First-principles data

α-cristobalite SiO2(101) with a single-silanol density of 4.9 nm⁻², band of the Si-O stretch of O bonded to Ir and Si (one mode per cell) at the reacting site after the step O-H* + Ir(MeCp)(chd) → O-Ir(chd)* + MeCpH (chd = 1,3-cyclohexadiene), in-plane cell area of 1.6 nm² by r2SCAN+rVV10 (remark: the product may have lower forms) → mean length of the stretching bonds 1.620 Å, Cartesian force constant between the bond's two atoms (along the bond) 25.4 eV/Å², share of the named motion in the band 75 %